Calculations on dissociative electron attachment to gas-phase VCl3I yielding I⁻ and VCl3 with r²SCAN-D4//ωB97X-D3(BJ) (remark: not checked against measurements) yield a thermochemical threshold energy at 0 K of -0.89 eV.